[r2SCAN+rVV10] antipolar orthorhombic (Pbca) ZrO2 with Sc on 6.25% of the cation sites and compensating vacancies on 1.56% of the O sites, clamped to the polar phase's (001) plane at -3% biaxial strain, in its own lowest orientation, one quasi-random Zr30Sc2O63 cell: mean qB(Sc) = 2.11 e, mean qB(Zr) = 2.68 e, mean qB(O) = -1.34 e
[HSE06] Nb-doped Janus 2H-WSSe monolayer, Nb on the W sublattice, free-standing (remark: such values missed their lab check): (0/-) defect level above the top of the valence band = 0.59 eV, (0/-) defect level below the bottom of the conduction band = 1.65 eV, vacuum-aligned ε(0/-1) = -5.23 eV
[HSE06 (partly with r2SCAN force constants) + T-matrix and Boltzmann transport] alpha-Al₂O₃ (space group R3̄c), substitutional rhenium on the aluminum site, orientation-averaged, defect charge +1, spin moment 3 μB, neglecting scattering by free electrons and holes (remark: the same calculation in r2SCAN missed its lab check on dopants that give free carriers; the defect's scattering is probably a little low; leaves out scattering by the defect's spin or reorientation; may not be converged in the phonon mesh): 300 K lattice thermal conductivity at a defect density of 1E17 cm-3 = 37.3 W m⁻¹ K⁻¹, lattice thermal conductivity (LTC) with 1 × 10^18 defects/cm^3 at T = 300 K = 37.0 W m⁻¹ K⁻¹, phonon thermal conductivity at 300 K and a defect density of 1 × 10¹⁹ cm⁻³ = 34.5 W m⁻¹ K⁻¹, lattice thermal conductivity at 300 K for a defect concentration of 1 × 10²⁰ cm⁻³ = 24.7 W m⁻¹ K⁻¹, phononic thermal conductivity at 300 K with 1 × 10²¹ defects per cubic centimetre = 10.6 W m⁻¹ K⁻¹
[r2SCAN] amorphous multicomponent oxide with In, Ga and Zn cations in a mole ratio of 3:1:1, O vacancy (charge +1; the missing O was bonded to 2 In, 1 Ga and 1 Zn; nearest metals Ga at 1.9 Å, In at 2.4 Å, In at 2.5 Å, Zn at 2.5 Å and In at 3.6 Å) (remark: not checked against measurements; a learned potential made the glass; it may ionize in a larger cell; this form is never the stable one in HSE06): square root of the second central moment of the full EPR spectrum due to In, Ga and H hyperfine interactions = 82.6 mT, rms width of the whole ESR spectrum from In, Ga and H hyperfine coupling with the dominant nucleus omitted = 57.3 mT, fractional spin participation ratio in a supercell of approximately 170 atoms = 0.077
[LDA] α-PbO₂-type (TiO₂)_12 cell with 1 × Pb_Ti and 1 × V_O, lowest-energy configuration found, zero stress (remark: the same calculation in r2SCAN+rVV10 missed its lab check; the rutile cell is partly reconstructed; the rutile cell can't hold a distortion that may lower it; the α-PbO2-type cell is partly reconstructed; these methods wrongly put other TiO2 phases below rutile; the α-PbO2-type cell's phonons weren't tested): relative energy (rutile = 0) = -60.3 meV per formula unit
[rev-vdW-DF2] P on As's site in free-standing monolayer arsenene (buckled honeycomb) (remark: not checked against measurements): formation energy when neutral (from black P and solid As) = 0.08 eV, formation energy when neutral (with As from the monolayer itself and the rest from the elements) = 0.20 eV
[a collision-limit estimate on r2SCAN-D4//PBE0-D3(BJ)] gas-phase reaction La(iPr-fmd)3 → La(iPr-fmd)2 + iPr-fmd, iPr-fmd: N,N'-diisopropylformamidinato (remark: not checked against measurements): maximum possible log10 k∞ at 200 °C, k∞ in s⁻¹ = -27.7, maximum possible log10 k∞ at 300 °C, k∞ in s⁻¹ = -18.9, maximum possible log10 k∞ at 400 °C, k∞ in s⁻¹ = -12.8
[r2SCAN+rVV10] a-SiO₂ (normal density, bond-switching model), reaction Si-O + NH3 → Si-NH2 + H-O of one molecule with one Si-O bond, at one 1.64 Å bond picked for a low product, with the attacked Si bonded to 4 O, and the leaving O to 2 Si at an angle of 143° to the bond, at the transition state (remark: the glass is a bond-switching model): Si(attacked)–O(leaving) distance = 2.43 Å, Si–N distance (attacked atom to the molecule's N) = 1.88 Å, distance between the N of the molecule and the transferred H = 1.06 Å, distance between the leaving O and the transferred H = 1.59 Å
[LAK on r2SCAN geometries] amorphous multicomponent oxide with In, Ga and Zn cations in a mole ratio of 1:1:4, Ga atom (bonded to 4 O at 1.81 to 1.87 Å) (the lower in coupling of 2 such), defect-free, melt-quenched sample 3 (remark: such values missed their lab check; a learned potential made the glass): ⁷¹Ga NMR quadrupolar coupling parameter C_Q = -10.9 MHz
[unimolecular rate theory on r2SCAN-D4//PBE0-D3(BJ)] gaseous ScCp2Cl, 10 Pa diluted in 100 Pa N₂ (remark: the same calculation in ωB97M-V missed its lab check on main-group rates; faster routes may be missing): upper bound on the total one-step unimolecular decomposition rate constant, as log10(k/s⁻¹), at 100 °C = -37.8, upper bound on the total one-step unimolecular decomposition rate constant, as log10(k/s⁻¹), at 200 °C = -23.8, upper bound on the total one-step unimolecular decomposition rate constant, as log10(k/s⁻¹), at 300 °C = -15.5, upper bound on the total one-step unimolecular decomposition rate constant, as log10(k/s⁻¹), at 400 °C = -10.1, T(k_tot,upper = 0.01 s⁻¹) for one-step unimolecular decomposition = 645 °C
[r2SCAN] PtAl2 (space group Fm-3m), off-center C on Al's site: relaxation volume in a 192-site supercell = -8.3 Å^3, minimum interatomic distance between the defect atom and Pt = 2.12 Å, off-centre displacement of the C defect atom from its site = 0.69 Å, Q_Bader(C), defect atom = -0.58 e
[transition-state theory on PBE0-D3(BJ)] gas-phase reaction SiH3(OMe) → SiH2 + MeOH (remark: not checked against measurements; the saddle lies below the separated products): log10 k∞ (s⁻¹) at 200 °C = -20.3, log10 k∞ (s⁻¹) at 300 °C = -14.4, log10 k∞ (s⁻¹) at 400 °C = -10.2
[collision theory for hard spheres 5 Å across] AlF₃ + SiF₂ → Al(SiF₃)F₂ (insertion, gas phase) (remark: not checked against measurements; no saddle was found, and the real rate may be far lower; may be far slower at low pressure): log10 of an upper limit on the rate constant (cm³ molecule⁻¹ s⁻¹) at 100 °C in the high-pressure limit = -9.4, log10 of an upper limit on the rate constant (cm³ molecule⁻¹ s⁻¹) at 200 °C in the high-pressure limit = -9.4, log10 of an upper limit on the rate constant (cm³ molecule⁻¹ s⁻¹) at 300 °C in the high-pressure limit = -9.3, log10 of an upper limit on the rate constant (cm³ molecule⁻¹ s⁻¹) at 400 °C in the high-pressure limit = -9.3
[PBE0-D3(BJ)/SMD//B3LYP-D4 with 12 explicit outer waters] aqueous-phase deprotonation step [NbOCl(OH)₂(H₂O)₂] → [NbOCl(OH)₃(H₂O)]⁻ + H⁺ (remark: the same calculation in ωB97M-V/SMD missed its lab check; the method's mean absolute error on like measurements is 2.2 log units): pK_a at 25 °C = 1.2
[rev-vdW-DF2] 2-atom nickel cluster supported on monolayer SnS₂ in the 1T phase, lowest-energy configuration found, surface reaction allowed (remark: the same calculation in r2SCAN+rVV10 missed its lab check; an atom lies within the surface; it reacts with the surface, and a lower structure may well be missing; the program warned about an electronic state): average energy per atom needed to remove all atoms of the cluster from the surface to vacuum as free atoms = 4.46 eV
[rev-vdW-DF2//r2SCAN+rVV10] bare Cu(111), reaction [C6H6N]* + HfCp2Cl2 → Cl* + [C6H6N]Hf(C5H5)2Cl (HfCp2Cl2 = dichlorobis(cyclopentadienyl)hafnium) at a full inhibitor layer of aniline (bound by aniline → C6H6N* + ½ H2; 5.4 per nm²), 1.48 nm² cell (remark: not checked against measurements; a surface atom is drawn up, over an unknown barrier): adsorbed-product state energy with respect to the isolated reactants = 0.36 eV, energy of the separated products relative to the separated reactants = 1.44 eV
[transition-state theory with Eckart tunneling on PW6B95-D3(BJ)//ωB97X-D3(BJ)] gas-phase ligand-exchange reaction SiH₃N(CH₃)₂ + BCl₃ → SiH₂ClN(CH₃)₂ + BHCl₂ (remark: not checked against measurements): base-10 logarithm of the limiting high-pressure rate constant k∞ in cm³ molecule⁻¹ s⁻¹ at 100 °C = -20.6, base-10 logarithm of the limiting high-pressure rate constant k∞ in cm³ molecule⁻¹ s⁻¹ at 200 °C = -19.5, base-10 logarithm of the limiting high-pressure rate constant k∞ in cm³ molecule⁻¹ s⁻¹ at 300 °C = -18.7, base-10 logarithm of the limiting high-pressure rate constant k∞ in cm³ molecule⁻¹ s⁻¹ at 400 °C = -18.2
[transition-state theory on rev-vdW-DF2 with r2SCAN+rVV10's prefactor] isolated Si atom on TiN(111) capped with a complete layer of O on the lattice sites of the next N layer (remark: the same calculation in r2SCAN+rVV10 missed its lab check on barriers; an idealized termination): site-to-site jump frequency per path along the easiest direction at 25 °C = 1.1e+09 s⁻¹, site-to-site jump frequency per path along the easiest direction at 100 °C = 6.3e+09 s⁻¹, site-to-site jump frequency per path along the easiest direction at 250 °C = 4.5e+10 s⁻¹, site-to-site jump frequency per path along the easiest direction at 400 °C = 1.3e+11 s⁻¹
[ωB97M-V//ωB97X-D3(BJ)] the gas-phase dissociation HfCl2(OEt)⁺ → HfCl2 + OEt⁺ (rearranged) (remark: not checked against measurements): fragmentation energy at 0 K = 4.32 eV
[HSE06 on r2SCAN geometries] amorphous multicomponent oxide with In, Ga and Zn cations in a mole ratio of 4:1:1, O atom (bonded to 1 In, 1 Ga and 2 Zn; 3.08 Å from the defect) at an O vacancy holding one H (charge -1; as H on metal; the missing O was bonded to 4 In; nearest metals Ga at 1.7 Å, In at 1.7 Å, In at 1.8 Å, In at 3.2 Å and Zn at 3.6 Å) (remark: such values missed their lab check; a learned potential made the glass; it may ionize in a larger cell; metals trap two of the electrons, and in HSE06 such forms are almost never as stable as charge +1): ¹⁷O quadrupole coupling constant (C_Q) = 2.98 MHz
[r2SCAN on r2SCAN+rVV10 geometries] non-crystalline HfO₂, reaction Hf-O + H2O → Hf-OH + H-O of one molecule with one Hf-O bond, minimum from a search over such bonds (remark: barely checked against measurements; a learned potential made the glass; probably about 0.2 eV too low, to judge by coupled cluster on molecules; the search is unsure in glasses with a metal; the molecule may have easier ways to react; the attacked bond doesn't fully break): transition-state energy relative to the gas-phase molecule and pristine glass = -0.82 eV
[harmonic transition-state theory on rev-vdW-DF2] reaction Ti(N(CH3)2)3(Cp)* → Ti(CH3NCH2)(N(CH3)2)2(Cp)* + H* on Si-terminated TiSi(210) (axes b < c < a) (remark: this method missed its lab check on barriers): log10 of the forward rate constant in s⁻¹ at 200 °C = 5.1, log10 of the forward rate constant in s⁻¹ at 300 °C = 6.4, log10 of the forward rate constant in s⁻¹ at 400 °C = 7.3, log10 of the reverse rate constant in s⁻¹ at 300 °C, per site at unit coverages = 8.8, log10 of the reactive uptake coefficient per gas-surface collision at T = 300 °C = -3.1
[RPBE//PBE0-D3(BJ)] gas-phase reaction Al(CH2CHCH2)I2 → AlHI2 + CH2CCH2 (remark: not checked against measurements): molar enthalpy of reaction at 298 K = 128.4 kJ/mol
[LAK on r2SCAN geometries] amorphous multicomponent oxide with In, Ga and Zn cations in a mole ratio of 1:3:6, H atom (neighbours Zn at 1.72 Å (which has 3 O), In at 1.83 Å (4 O); nearest O at 2.61 and 2.64 Å; H at 2.01 Å) at an O vacancy holding two H (charge 0; as two H on metals; the missing O was bonded to 1 In, 1 Ga and 1 Zn; nearest metals Ga at 2.2 Å, Zn at 2.2 Å, In at 2.3 Å, Zn at 3.3 Å and Zn at 3.5 Å) (remark: such values missed their lab check, which had only other elements; a learned potential made the glass): quadrupolar coupling C_Q(²H) = 0.045 MHz, quadrupolar asymmetry = 0.89
[r2SCAN-D4//ωB97X-D3(BJ)] gas-phase protolysis CoCp2 + HCOOH → Co(HCOO)Cp + CpH (remark: the same calculation in ωB97M-V missed its lab check on activation energies; the saddle lies below the separated products; part of the path wasn't followed, so the barrier may be higher): enthalpy of activation at 298 K (doublet pathway, from separated reactants) = 60.2 kJ/mol
[PBEsol] cubic AlNi (space group Pm3̄m), ledge along [11̄0] on the (110)-oriented surface, unreconstructed monolayer-high step on vicinal (5 5 1̄) with 14.3 Å wide terraces, second most favorable edge termination in PBEsol at the midpoint of the chemical potential range, 7-fold Ni as its least coordinated atom, Al-deficient by 0.5 atoms per step repeat compared with bulk plus terraces, at the 13-fold coordinated Ni atom with a 2.98 Å bond cutoff: displacement u⊥ from the bulk lattice site (normal to the vicinal plane, positive outwards) = 0.08 Å, average bond length change relative to bulk = 0.4 %, centroid of the occupied d-projected DOS with respect to EF = -2.04 eV
[ωB97M-V/SMD//B3LYP-D4] intermediate in the aqueous cleavage of the Si-O bond of Si(OSiH3)(CH3)2-OSiH3 (a cluster model of a low-k organosilicate) by acid hydrolysis with H3O⁺, 3 further explicit waters, etchant at 1 mol/L, associative path; at this point: adduct: Wiberg bond order (WBO) of the silicon–oxygen bond to the leaving group = 0.26, IAO partial charge of the central Si = 1.66 e, IAO charge on the leaving O = -0.85 e
[HSE06] diamond cubic Si, chromium–boron defect pair (Crᵢ–B_Si), charge +1, spin 2, about Cs symmetry, nucleus: Si with 1 B at 2.09 Å and 3 Si at 2.39 Å, 4.32 Å from the atom with the most spin: local spin population from Voronoi analysis = 0.010 electrons, atomic s spin population ρs (PAW sphere) = 0.004 electrons, d-orbital spin population in the atom's PAW sphere = 0.002 electrons
[HSE06] polar orthorhombic (Pca21) HfO2 with Gd on 12.5% of the cation sites and Ta on 12.5% of the cation sites, stress-free, one quasi-random Hf24Gd4Ta4O64 cell: mean static relative permittivity at constant strain = 23.4, clamped static relative permittivity along a (long axis) = 20.0, κ along b (static, fixed strain) = 25.7, static dielectric tensor component ε33 at fixed strain, with 3 along the polar axis c = 24.6
[transition-state theory on optB88-vdW//r2SCAN+rVV10] a-Si₃N₄ surface bearing 4.3 NH₂ groups and 4.3 NH groups per nm², reaction [C2H3O2]* + HfCl4 → Cl* + [C2H3O2]HfCl3 at a full inhibitor layer of acetic acid (bound by AcOH + NH2* → C2H3O2* + NH3; 4.3 per nm²), less one molecule per cell,, cell footprint 1.16 nm², gas pressure set to 10 Pa (remark: not checked against measurements; its edge-sharing tetrahedra may be unusually reactive; one patch of a glass that a learned potential made; the slab has a lower form; with estimated vibrations): common logarithm of the forward reaction rate coefficient (per second, from the adsorbed state) at 250 °C = -9.6
[r2SCAN] amorphous multicomponent oxide with In, Ga and Zn cations in a mole ratio of 2:1:1, O atom (bonded to 3 In and 1 Zn at 1.93 to 2.21 Å), defect-free, melt-quenched sample 6 (remark: such values missed their lab check; a learned potential made the glass; the sign means little, as η is near 1): ¹⁷O quadrupole coupling constant (C_Q) = -1.55 MHz, quadrupolar asymmetry = 0.96
[ωB97M-V//ωB97X-D3(BJ)] the gas-phase dissociative ionization e⁻ + V(OH)3 → V(OH)2⁺ + OH + 2 e⁻ (remark: not checked against measurements): 0 K thermochemical limit for the reaction = 11.48 eV